Computed values

Compound & Space group & Case & Method & Remark & ²⁹Si Fermi contact term [MHz] & Anisotropic HF interaction constant b for ²⁹Si (defined by A∥ = a + 2b) [MHz] \\
\hline
diamond cubic silicon & Fd$\bar{3}$m & Re in an interstitial position ($\mathrm{Re_{i}}$), charge -1, spin 1, about Td symmetry, nucleus: Si with 4 Si at 2.31 to 2.39 Å and 1 Re at 2.46 Å, 2.46 Å from the atom with the most spin, mean of 4 alike & HSE06 hybrid DFT & sensitive to the k-mesh; the isotropic part lacks core polarization & -8.34 & 4.65 \\